SrCu2Al (space group P63/mmc) was studied in r²SCAN, where its interband ε2 (0.5 eV) equals 45, its interband ε2 (0.75 eV) equals 17, its interband ε2 (1 eV) equals 12, its interband ε2 (1.25 eV) equals 15, its interband ε2 (1.5 eV) equals 9.8 and its interband ε2 (2 eV) equals 7.8.
Al₈PtSc₂ (space group P4/mmm) was studied in r²SCAN, where its interband ε2 (3 eV) equals 17 and its interband ε2 (5 eV) equals 9.4.
RhTi₆Se₂ (space group P6̄2m) was studied in r²SCAN, where its interband ε2 (3 eV) equals 17 and its interband ε2 (5 eV) equals 6.9.
Within r²SCAN, Ir₄RhSc₅ (space group P4/mmm) is found to have an interband ε2 (0.5 eV) of 89, an interband ε2 (0.75 eV) of 83, an interband ε2 (1 eV) of 67, an interband ε2 (1.25 eV) of 39, an interband ε2 (1.5 eV) of 24 and an interband ε2 (2 eV) of 11.
Within r²SCAN, Al₁₂Au₇Ca₂ (space group P3̄) is found to have an interband ε2 (0.5 eV) of 83, an interband ε2 (0.75 eV) of 57, an interband ε2 (1 eV) of 47, an interband ε2 (1.25 eV) of 30, an interband ε2 (1.5 eV) of 27 and an interband ε2 (2 eV) of 19.
RhNi₂Mo (space group Pmm2) was studied in r²SCAN, where its interband ε2 (3 eV) equals 29 and its interband ε2 (5 eV) equals 8.1.
Ir₂GeAs (space group Pmc2₁) was studied in r²SCAN, where its interband ε2 (3 eV) equals 17 and its interband ε2 (5 eV) equals 12.
Ga₃Pt₂RuSc₃ (space group P6̄2m) was studied in r²SCAN, where its interband ε2 (0.5 eV) equals 57, its interband ε2 (0.75 eV) equals 46, its interband ε2 (1 eV) equals 34, its interband ε2 (1.25 eV) equals 25, its interband ε2 (1.5 eV) equals 16 and its interband ε2 (2 eV) equals 14.
Zn₂Pu (space group Fd3̄m) was studied in r²SCAN, where its interband ε2 (0.5 eV) equals 76, its interband ε2 (0.75 eV) equals 56, its interband ε2 (1 eV) equals 61, its interband ε2 (1.25 eV) equals 59, its interband ε2 (1.5 eV) equals 43 and its interband ε2 (2 eV) equals 21.
Rh₁₂La₂Si₇ (space group P6̄) was studied in r²SCAN, where its interband ε2 (0.5 eV) equals 53, its interband ε2 (0.75 eV) equals 46, its interband ε2 (1 eV) equals 45, its interband ε2 (1.25 eV) equals 38, its interband ε2 (1.5 eV) equals 31 and its interband ε2 (2 eV) equals 23.
Within r²SCAN, In₃Au₇ (space group P3̄c1) is found to have an interband ε2 (0.5 eV) of 93, an interband ε2 (0.75 eV) of 51, an interband ε2 (1 eV) of 50, an interband ε2 (1.25 eV) of 42, an interband ε2 (1.5 eV) of 34 and an interband ε2 (2 eV) of 23.
PtSc₄GeO (space group Cmcm) was studied in r²SCAN, where its interband ε2 (3 eV) equals 11 and its interband ε2 (5 eV) equals 9.8.
Within r²SCAN+rVV10, PtFrP (space group P2₁/c) is found to have an interband ε2 (0.5 eV) of 19, an interband ε2 (0.75 eV) of 15, an interband ε2 (1 eV) of 12, an interband ε2 (1.25 eV) of 14, an interband ε2 (1.5 eV) of 12 and an interband ε2 (2 eV) of 8.7.
LaMg6Ag (space group R-3m) was studied in r²SCAN, where its interband ε2 (0.5 eV) equals 51, its interband ε2 (0.75 eV) equals 50, its interband ε2 (1 eV) equals 43, its interband ε2 (1.25 eV) equals 36, its interband ε2 (1.5 eV) equals 42 and its interband ε2 (2 eV) equals 25.
Ga₈NiY₂ (space group P4/mmm) was studied in r²SCAN, where its interband ε2 (3 eV) equals 16 and its interband ε2 (5 eV) equals 6.6.
Y2InN (space group Cmcm) was studied in r²SCAN, where its interband ε2 (3 eV) equals 12 and its interband ε2 (5 eV) equals 7.4.